DFT results

Q: What does LAK with a full core hole on r²SCAN geometries give for an O atom (neighbours Zn at 1.85 Å (which has 3 O), Zn at 1.89 Å (4 O), Zn at 1.89 Å (4 O); 3.74 Å from the defect) at an O vacancy (charge 0; the missing O was bonded to 1 In and 3 Zn; nearest metals Zn at 1.8 Å, Zn at 1.9 Å, In at 2.2 Å, Zn at 2.8 Å and Zn at 3.4 Å) in In-Zn-O in the amorphous phase (In:Zn at. ratio 1:3) (broadened by 1 eV, energy scale aligned to the experimental peak of ZnO) (remark: not checked against measurements; a learned potential made the glass)?
A: The O K-edge XANES peak height (absolute cross section, peak 1 of 4) is 0.95 Mb, the O K-edge absorption cross section at the 2nd of 4 peaks is 0.86 Mb, the O K-edge XANES peak cross-section (peak 3 of 4) is 0.47 Mb and the photoabsorption cross-section σ at O K-edge peak 4 of 4 is 0.40 Mb.

Q: What does r²SCAN with a full core hole give for an O atom (neighbours Ga at 1.87 Å (which has 4 O), Ga at 1.88 Å (4 O), Ga at 1.89 Å (4 O)) in amorphous In-Ga-Zn oxide (In:Ga:Zn = 3:1:2) (defect-free, quenched sample 7, 1 eV broadening, energy scale calibrated to ZnO's measured peak) (remark: not checked against measurements; a learned potential made the glass)?
A: The O K-edge XANES peak height (absolute cross section, peak 1 of 4) is 1.38 Mb, the O K-edge absorption cross section at the 2nd of 4 peaks is 0.72 Mb, the O K-edge XANES peak cross-section (peak 3 of 4) is 0.68 Mb and the photoabsorption cross-section σ at O K-edge peak 4 of 4 is 0.34 Mb.

Q: What does LAK with a full core hole on r²SCAN geometries give for an O atom (neighbours Ga at 1.88 Å (which has 4 O), In at 2.12 Å (5 O), In at 2.24 Å (6 O), In at 2.65 Å (6 O)) in amorphous In-Ga-Zn oxide (In:Ga:Zn = 2:1:1) (defect-free, quenched sample 6, 1 eV broadening, energy scale calibrated to ZnO's measured peak) (remark: not checked against measurements; a learned potential made the glass)?
A: The O K-edge XANES peak height (absolute cross section, peak 1 of 4) is 1.03 Mb, the O K-edge absorption cross section at the 2nd of 4 peaks is 0.91 Mb, the O K-edge XANES peak cross-section (peak 3 of 4) is 0.34 Mb and the photoabsorption cross-section σ at O K-edge peak 4 of 4 is 0.42 Mb.

Task: estimate the r²SCAN with a full core hole result for an O atom (neighbours Zn at 1.94 Å (which has 4 O), Zn at 1.94 Å (4 O), In at 2.14 Å (6 O); 3.61 Å from the defect) at an O vacancy (charge 0; the missing O was bonded to 1 In and 3 Zn; nearest metals In at 1.8 Å, Zn at 1.9 Å, Zn at 2.1 Å, Zn at 2.7 Å and Zn at 3.7 Å) in non-crystalline In–Ga–Zn oxide with [In]:[Ga]:[Zn] = 5:1:6 (broadened by 1 eV, energy scale aligned to the experimental peak of ZnO) (remark: not checked against measurements; a learned potential made the glass).
Answer: O K-edge XANES peak height (absolute cross section, peak 1 of 4) 0.97 Mb, O K-edge absorption cross section at the 2nd of 4 peaks 0.68 Mb, O K-edge XANES peak cross-section (peak 3 of 4) 0.42 Mb and photoabsorption cross-section σ at O K-edge peak 4 of 4 0.46 Mb

Task: estimate the r²SCAN with a full core hole result for an O atom (neighbours In at 2.07 Å (which has 4 O), In at 2.14 Å (5 O), In at 2.17 Å (5 O); 2.42 Å from the defect) at an O vacancy (charge 0; the missing O was bonded to 4 In; nearest metals In at 1.8 Å, In at 2.0 Å, In at 2.4 Å, In at 2.7 Å and In at 3.9 Å) in non-crystalline In–Ga–Zn oxide with [In]:[Ga]:[Zn] = 10:1:1 (broadened by 1 eV, energy scale aligned to the experimental peak of ZnO) (remark: not checked against measurements; a learned potential made the glass).
Answer: O K-edge XANES peak height (absolute cross section, peak 1 of 4) 0.92 Mb, O K-edge absorption cross section at the 2nd of 4 peaks 0.61 Mb, O K-edge XANES peak cross-section (peak 3 of 4) 0.60 Mb and photoabsorption cross-section σ at O K-edge peak 4 of 4 0.62 Mb

Q: What does LAK with a full core hole on r²SCAN geometries give for an O atom (neighbours Zn at 2.07 Å (which has 4 O), In at 2.16 Å (5 O), In at 2.19 Å (6 O), In at 2.33 Å (6 O)) in In-Zn-O in the amorphous phase (In:Zn at. ratio 5:1) (quenched, defect-free, sample ID 3, 1 eV broadening applied, energy calibrant: measured ZnO peak) (remark: not checked against measurements; a learned potential made the glass)?
A: The O K-edge XANES peak height (absolute cross section, peak 1 of 3) is 0.93 Mb, the O K-edge absorption cross section at the 2nd of 3 peaks is 1.02 Mb and the O K-edge XANES peak cross-section (peak 3 of 3) is 0.75 Mb.

Task: estimate the r²SCAN with a full core hole result for an O atom (neighbours Ga at 2.05 Å (which has 5 O), In at 2.13 Å (4 O), Ga at 2.14 Å (6 O), In at 2.17 Å (6 O)) in amorphous In-Ga oxide (In:Ga = 1:2) (defect-free, quenched sample 1, 1 eV broadening, energy scale calibrated to ZnO's measured peak) (remark: not checked against measurements; a learned potential made the glass).
Answer: O K-edge XANES peak height (absolute cross section, peak 1 of 2) 0.93 Mb and O K-edge absorption cross section at the 2nd of 2 peaks 0.91 Mb

Task: estimate the r²SCAN with a full core hole result for an O atom (neighbours Zn at 1.96 Å (which has 4 O), Zn at 1.98 Å (4 O), Zn at 2.01 Å (4 O), In at 2.20 Å (6 O); 2.57 Å from the defect) at an O vacancy (charge 0; the missing O was bonded to 1 Ga and 3 Zn; nearest metals Ga at 1.4 Å, Zn at 1.7 Å, Zn at 2.0 Å, Zn at 2.2 Å and In at 2.9 Å) in amorphous In-Ga-Zn oxide (In:Ga:Zn = 1:1:2) (1 eV broadening, energy scale calibrated to ZnO's measured peak) (remark: not checked against measurements; a learned potential made the glass).
Answer: O K-edge XANES peak height (absolute cross section, peak 1 of 4) 1.30 Mb, O K-edge absorption cross section at the 2nd of 4 peaks 0.58 Mb, O K-edge XANES peak cross-section (peak 3 of 4) 0.63 Mb and photoabsorption cross-section σ at O K-edge peak 4 of 4 0.69 Mb

Q: What does r²SCAN with half a core hole give for an O atom (neighbours Ga at 1.87 Å (which has 4 O), Ga at 1.92 Å (4 O), In at 2.33 Å (6 O), In at 2.34 Å (5 O); 2.58 Å from the defect) at an O vacancy (charge +2; the missing O was bonded to 2 In and 2 Ga; nearest metals Ga at 2.2 Å, Ga at 2.3 Å, In at 2.3 Å, In at 2.4 Å and Ga at 3.6 Å) in amorphous In-Ga oxide (In:Ga = 3:1) (1 eV broadening, energy scale calibrated to ZnO's measured peak) (remark: not checked against measurements; a learned potential made the glass)?
A: The O K-edge XANES peak height (absolute cross section, peak 1 of 3) is 1.16 Mb, the O K-edge absorption cross section at the 2nd of 3 peaks is 0.86 Mb and the O K-edge XANES peak cross-section (peak 3 of 3) is 0.45 Mb.

Q: What does LAK with a full core hole on r²SCAN geometries give for an O atom (neighbours Ga at 1.83 Å (which has 4 O), Ga at 1.86 Å (4 O), Ga at 1.89 Å (4 O)) in Ga-Zn-O in the amorphous phase (Ga:Zn at. ratio 2:1) (quenched, defect-free, sample ID 2, 1 eV broadening applied, energy calibrant: measured ZnO peak) (remark: not checked against measurements; a learned potential made the glass)?
A: The O K-edge XANES peak cross-section (only peak) is 1.36 Mb.

Task: estimate the r²SCAN with a full core hole result for an O atom (neighbours Ga at 1.85 Å (which has 4 O), Ga at 1.94 Å (4 O), Ga at 2.00 Å (5 O), Zn at 2.13 Å (4 O); 3.28 Å from the defect) at an O vacancy (charge +2; the missing O was bonded to 2 Ga and 1 Zn; nearest metals Ga at 2.7 Å, Ga at 3.2 Å, Ga at 3.3 Å, Zn at 3.4 Å and Ga at 3.5 Å) in Ga-Zn-O in the amorphous phase (Ga:Zn at. ratio 1:1) (broadened by 1 eV, energy scale aligned to the experimental peak of ZnO) (remark: not checked against measurements; a learned potential made the glass; includes a lasting rearrangement of the glass).
Answer: O K-edge XANES peak height (absolute cross section, peak 1 of 3) 1.67 Mb, O K-edge absorption cross section at the 2nd of 3 peaks 0.73 Mb and O K-edge XANES peak cross-section (peak 3 of 3) 0.71 Mb

Q: What does r²SCAN with half a core hole give for an O atom (neighbours Ga at 1.85 Å (which has 4 O), Ga at 1.92 Å (4 O), Ga at 1.97 Å (4 O); 1.42 Å from the defect) at an O vacancy (charge +2; the missing O was bonded to 3 Ga; nearest metals Ga at 2.0 Å, Ga at 2.2 Å, Ga at 2.2 Å, Ga at 3.1 Å and Ga at 3.6 Å) in amorphous Ga-Zn oxide (Ga:Zn = 5:1) (1 eV broadening, energy scale calibrated to ZnO's measured peak) (remark: not checked against measurements; a learned potential made the glass)?
A: The O K-edge XANES peak height (absolute cross section, peak 1 of 3) is 1.19 Mb, the O K-edge absorption cross section at the 2nd of 3 peaks is 0.92 Mb and the O K-edge XANES peak cross-section (peak 3 of 3) is 0.75 Mb.

Task: estimate the LAK with a full core hole on r²SCAN geometries result for an O atom (neighbours Zn at 1.84 Å (which has 4 O), Zn at 1.87 Å (5 O), Zn at 1.93 Å (5 O)) in amorphous In-Ga-Zn oxide (In:Ga:Zn = 1:3:6) (defect-free, quenched sample 8, 1 eV broadening, energy scale calibrated to ZnO's measured peak) (remark: not checked against measurements; a learned potential made the glass).
Answer: O K-edge XANES peak height (absolute cross section, peak 1 of 3) 0.99 Mb, O K-edge absorption cross section at the 2nd of 3 peaks 0.50 Mb and O K-edge XANES peak cross-section (peak 3 of 3) 0.48 Mb

Q: What does r²SCAN with a full core hole give for an O atom (neighbours Zn at 2.04 Å (which has 4 O), In at 2.11 Å (5 O), In at 2.15 Å (6 O), In at 2.20 Å (5 O)) in amorphous InGaZnO4 of low density (4.75 g/cm³) (defect-free, quenched sample 5, 1 eV broadening, energy scale calibrated to ZnO's measured peak) (remark: not checked against measurements; a learned potential made the glass)?
A: The O K-edge XANES peak height (absolute cross section, peak 1 of 3) is 0.90 Mb, the O K-edge absorption cross section at the 2nd of 3 peaks is 0.78 Mb and the O K-edge XANES peak cross-section (peak 3 of 3) is 0.74 Mb.

Q: What does r²SCAN with half a core hole give for an O atom (of a hydroxyl; neighbours Zn at 2.04 Å (which has 4 O), Zn at 2.06 Å (4 O), In at 2.47 Å (6 O); H at 0.989 Å; 0.99 Å from the defect) at interstitial H (charge +1; as a hydroxyl; nearest metals Zn at 2.4 Å, Zn at 2.4 Å, Zn at 2.5 Å, In at 2.7 Å and Zn at 2.7 Å) in In-Zn-O in the amorphous phase (In:Zn at. ratio 1:5) (broadened by 1 eV, energy scale aligned to the experimental peak of ZnO) (remark: not checked against measurements; a learned potential made the glass)?
A: The O K-edge XANES peak height (absolute cross section, peak 1 of 3) is 0.95 Mb, the O K-edge absorption cross section at the 2nd of 3 peaks is 1.58 Mb and the O K-edge XANES peak cross-section (peak 3 of 3) is 0.51 Mb.

Q: What does r²SCAN with a full core hole give for an O atom (neighbours Ga at 1.86 Å (which has 4 O), Ga at 1.94 Å (6 O), In at 2.13 Å (6 O)) in amorphous In-Ga oxide (In:Ga = 1:5) (defect-free, quenched sample 8, 1 eV broadening, energy scale calibrated to ZnO's measured peak) (remark: not checked against measurements; a learned potential made the glass)?
A: The O K-edge XANES peak height (absolute cross section, peak 1 of 3) is 0.86 Mb, the O K-edge absorption cross section at the 2nd of 3 peaks is 1.21 Mb and the O K-edge XANES peak cross-section (peak 3 of 3) is 0.37 Mb.

Q: What does r²SCAN with a full core hole give for an O atom (neighbours Ga at 1.80 Å (which has 4 O), Ga at 1.83 Å (4 O), Zn at 1.96 Å (4 O)) in Ga-Zn-O in the amorphous phase (Ga:Zn at. ratio 1:2) (quenched, defect-free, sample ID 7, 1 eV broadening applied, energy calibrant: measured ZnO peak) (remark: not checked against measurements; a learned potential made the glass)?
A: The O K-edge XANES peak height (absolute cross section, peak 1 of 2) is 1.17 Mb and the O K-edge absorption cross section at the 2nd of 2 peaks is 0.45 Mb.

Q: What does r²SCAN with half a core hole give for an O atom (neighbours Ga at 1.89 Å (which has 4 O), Ga at 1.93 Å (4 O), Ga at 1.98 Å (4 O); 2.02 Å from the defect) at an O vacancy (charge +2; the missing O was bonded to 3 Ga; nearest metals Ga at 2.3 Å, Ga at 2.3 Å, Ga at 2.5 Å, Ga at 3.1 Å and Ga at 3.1 Å) in amorphous-phase Ga2O3 (broadened by 1 eV, energy scale aligned to the experimental peak of ZnO) (remark: not checked against measurements; a learned potential made the glass)?
A: The O K-edge XANES peak height (absolute cross section, peak 1 of 3) is 1.20 Mb, the O K-edge absorption cross section at the 2nd of 3 peaks is 1.35 Mb and the O K-edge XANES peak cross-section (peak 3 of 3) is 0.50 Mb.

Task: estimate the r²SCAN with a full core hole result for an O atom (neighbours Ga at 1.90 Å (which has 5 O), In at 2.03 Å (4 O), In at 2.04 Å (5 O)) in In-Ga-O in the amorphous phase (In:Ga at. ratio 2:1) (quenched, defect-free, sample ID 1, 1 eV broadening applied, energy calibrant: measured ZnO peak) (remark: not checked against measurements; a learned potential made the glass).
Answer: O K-edge XANES peak height (absolute cross section, peak 1 of 4) 0.95 Mb, O K-edge absorption cross section at the 2nd of 4 peaks 0.84 Mb, O K-edge XANES peak cross-section (peak 3 of 4) 0.44 Mb and photoabsorption cross-section σ at O K-edge peak 4 of 4 0.49 Mb

Q: What does r²SCAN with a full core hole give for an O atom (neighbours Zn at 1.91 Å (which has 4 O), In at 2.08 Å (6 O), In at 2.12 Å (5 O)) in In-Zn-O in the amorphous phase (In:Zn at. ratio 2:1) (quenched, defect-free, sample ID 1, 1 eV broadening applied, energy calibrant: measured ZnO peak) (remark: not checked against measurements; a learned potential made the glass)?
A: The O K-edge XANES peak height (absolute cross section, peak 1 of 3) is 0.90 Mb, the O K-edge absorption cross section at the 2nd of 3 peaks is 0.87 Mb and the O K-edge XANES peak cross-section (peak 3 of 3) is 0.34 Mb.

Q: What does LAK with a full core hole on r²SCAN geometries give for an O atom (neighbours Ga at 1.90 Å (which has 6 O), Ga at 1.93 Å (5 O), In at 2.10 Å (6 O)) in non-crystalline In–Ga–Zn oxide with [In]:[Ga]:[Zn] = 2:3:1 (quenched, defect-free, sample ID 2, 1 eV broadening applied, energy calibrant: measured ZnO peak) (remark: not checked against measurements; a learned potential made the glass)?
A: The O K-edge XANES peak height (absolute cross section, peak 1 of 3) is 0.96 Mb, the O K-edge absorption cross section at the 2nd of 3 peaks is 0.80 Mb and the O K-edge XANES peak cross-section (peak 3 of 3) is 0.87 Mb.

Task: estimate the r²SCAN with a full core hole result for an O atom (of a hydroxyl; neighbours In at 2.18 Å (which has 5 O), In at 2.18 Å (6 O), In at 2.39 Å (6 O); H at 0.976 Å; 0.98 Å from the defect) at interstitial H (charge +1; as a hydroxyl; nearest metals In at 2.5 Å, In at 2.6 Å, In at 2.7 Å, Ga at 2.8 Å and Ga at 2.8 Å) in In-Ga-O in the amorphous phase (In:Ga at. ratio 1:1) (broadened by 1 eV, energy scale aligned to the experimental peak of ZnO) (remark: not checked against measurements; a learned potential made the glass; includes a lasting rearrangement of the glass).
Answer: O K-edge XANES peak height (absolute cross section, peak 1 of 2) 1.25 Mb and O K-edge absorption cross section at the 2nd of 2 peaks 1.05 Mb

Task: estimate the LAK with a full core hole on r²SCAN geometries result for an O atom (neighbours Zn at 1.96 Å (which has 4 O), In at 2.15 Å (5 O), In at 2.15 Å (4 O), Zn at 2.21 Å (5 O); 2.2 Å from the defect) at an O vacancy (charge +2; the missing O was bonded to 1 In and 3 Zn; nearest metals Zn at 2.0 Å, Zn at 2.1 Å, Zn at 2.5 Å, In at 2.8 Å and In at 2.9 Å) in In-Zn-O in the amorphous phase (In:Zn at. ratio 1:2) (broadened by 1 eV, energy scale aligned to the experimental peak of ZnO) (remark: not checked against measurements; a learned potential made the glass; includes a lasting rearrangement of the glass).
Answer: O K-edge XANES peak height (absolute cross section, peak 1 of 4) 0.79 Mb, O K-edge absorption cross section at the 2nd of 4 peaks 0.73 Mb, O K-edge XANES peak cross-section (peak 3 of 4) 0.87 Mb and photoabsorption cross-section σ at O K-edge peak 4 of 4 0.41 Mb

Task: estimate the r²SCAN with half a core hole result for an O atom (neighbours Zn at 1.99 Å (which has 4 O), In at 2.12 Å (5 O), In at 2.21 Å (5 O), In at 2.25 Å (6 O)) in non-crystalline In–Ga–Zn oxide with [In]:[Ga]:[Zn] = 2:2:1 (quenched, defect-free, sample ID 5, 1 eV broadening applied, energy calibrant: measured ZnO peak) (remark: not checked against measurements; a learned potential made the glass).
Answer: O K-edge XANES peak height (absolute cross section, peak 1 of 3) 0.99 Mb, O K-edge absorption cross section at the 2nd of 3 peaks 1.42 Mb and O K-edge XANES peak cross-section (peak 3 of 3) 0.71 Mb

Task: estimate the LAK with a full core hole on r²SCAN geometries result for an O atom (neighbours Ga at 1.81 Å (which has 4 O), Zn at 2.01 Å (4 O), Zn at 2.06 Å (5 O), In at 2.24 Å (7 O)) in non-crystalline In–Ga–Zn oxide with [In]:[Ga]:[Zn] = 1:2:1 (quenched, defect-free, sample ID 5, 1 eV broadening applied, energy calibrant: measured ZnO peak) (remark: not checked against measurements; a learned potential made the glass).
Answer: O K-edge XANES peak height (absolute cross section, peak 1 of 3) 0.67 Mb, O K-edge absorption cross section at the 2nd of 3 peaks 1.01 Mb and O K-edge XANES peak cross-section (peak 3 of 3) 0.82 Mb

Q: What does LAK with a full core hole on r²SCAN geometries give for an O atom (neighbours Ga at 1.92 Å (which has 4 O), In at 2.27 Å (6 O), Zn at 2.28 Å (5 O), In at 2.33 Å (6 O), In at 2.51 Å (6 O)) in non-crystalline In–Ga–Zn oxide with [In]:[Ga]:[Zn] = 3:2:1 (quenched, defect-free, sample ID 5, 1 eV broadening applied, energy calibrant: measured ZnO peak) (remark: not checked against measurements; a learned potential made the glass)?
A: The O K-edge XANES peak height (absolute cross section, peak 1 of 4) is 1.03 Mb, the O K-edge absorption cross section at the 2nd of 4 peaks is 0.78 Mb, the O K-edge XANES peak cross-section (peak 3 of 4) is 0.78 Mb and the photoabsorption cross-section σ at O K-edge peak 4 of 4 is 0.53 Mb.

Q: What does LAK with a full core hole on r²SCAN geometries give for an O atom (neighbours Zn at 1.99 Å (which has 4 O), In at 2.06 Å (5 O), In at 2.14 Å (6 O)) in non-crystalline In–Ga–Zn oxide with [In]:[Ga]:[Zn] = 2:1:2 (quenched, defect-free, sample ID 4, 1 eV broadening applied, energy calibrant: measured ZnO peak) (remark: not checked against measurements; a learned potential made the glass)?
A: The O K-edge XANES peak height (absolute cross section, peak 1 of 4) is 0.87 Mb, the O K-edge absorption cross section at the 2nd of 4 peaks is 0.76 Mb, the O K-edge XANES peak cross-section (peak 3 of 4) is 0.61 Mb and the photoabsorption cross-section σ at O K-edge peak 4 of 4 is 0.46 Mb.

Q: What does r²SCAN with a full core hole give for an O atom (neighbours Zn at 1.92 Å (which has 4 O), In at 2.09 Å (6 O), In at 2.13 Å (5 O)) in In-Zn-O in the amorphous phase (In:Zn at. ratio 1:1) (quenched, defect-free, sample ID 7, 1 eV broadening applied, energy calibrant: measured ZnO peak) (remark: not checked against measurements; a learned potential made the glass)?
A: The O K-edge XANES peak height (absolute cross section, peak 1 of 4) is 0.97 Mb, the O K-edge absorption cross section at the 2nd of 4 peaks is 0.70 Mb, the O K-edge XANES peak cross-section (peak 3 of 4) is 0.67 Mb and the photoabsorption cross-section σ at O K-edge peak 4 of 4 is 0.49 Mb.

Task: estimate the r²SCAN with a full core hole result for an O atom (neighbours Ga at 1.92 Å (which has 4 O), Ga at 2.02 Å (4 O), Zn at 2.04 Å (4 O), Zn at 2.14 Å (4 O)) in non-crystalline In–Ga–Zn oxide with [In]:[Ga]:[Zn] = 1:3:2 (quenched, defect-free, sample ID 8, 1 eV broadening applied, energy calibrant: measured ZnO peak) (remark: not checked against measurements; a learned potential made the glass).
Answer: O K-edge XANES peak height (absolute cross section, peak 1 of 2) 1.73 Mb and O K-edge absorption cross section at the 2nd of 2 peaks 0.41 Mb

Task: estimate the LAK with a full core hole on r²SCAN geometries result for an O atom (neighbours Zn at 1.99 Å (which has 4 O), In at 2.15 Å (6 O), In at 2.19 Å (5 O), Zn at 2.23 Å (5 O)) in non-crystalline In–Ga–Zn oxide with [In]:[Ga]:[Zn] = 2:1:3 (quenched, defect-free, sample ID 5, 1 eV broadening applied, energy calibrant: measured ZnO peak) (remark: not checked against measurements; a learned potential made the glass).
Answer: O K-edge XANES peak height (absolute cross section, peak 1 of 3) 0.82 Mb, O K-edge absorption cross section at the 2nd of 3 peaks 1.02 Mb and O K-edge XANES peak cross-section (peak 3 of 3) 0.30 Mb

Task: estimate the r²SCAN with half a core hole result for an O atom (neighbours Zn at 1.93 Å (which has 4 O), Zn at 1.97 Å (4 O), Zn at 1.98 Å (4 O), In at 2.40 Å (5 O); 3.06 Å from the defect) at an O vacancy (charge 0; the missing O was bonded to 3 In and 1 Zn; nearest metals Zn at 1.7 Å, In at 2.0 Å, In at 2.2 Å, In at 2.8 Å and Zn at 3.0 Å) in non-crystalline In–Ga–Zn oxide with [In]:[Ga]:[Zn] = 5:1:3 (broadened by 1 eV, energy scale aligned to the experimental peak of ZnO) (remark: not checked against measurements; a learned potential made the glass; it may ionize in a larger cell).
Answer: O K-edge XANES peak height (absolute cross section, peak 1 of 4) 0.85 Mb, O K-edge absorption cross section at the 2nd of 4 peaks 0.98 Mb, O K-edge XANES peak cross-section (peak 3 of 4) 0.75 Mb and photoabsorption cross-section σ at O K-edge peak 4 of 4 0.47 Mb

Task: estimate the r²SCAN with a full core hole result for an O atom (neighbours Ga at 1.86 Å (which has 4 O), Ga at 1.92 Å (5 O), In at 2.09 Å (5 O)) in amorphous In-Ga-Zn oxide (In:Ga:Zn = 1:4:1) (defect-free, quenched sample 2, 1 eV broadening, energy scale calibrated to ZnO's measured peak) (remark: not checked against measurements; a learned potential made the glass).
Answer: O K-edge XANES peak height (absolute cross section, peak 1 of 2) 0.79 Mb and O K-edge absorption cross section at the 2nd of 2 peaks 1.14 Mb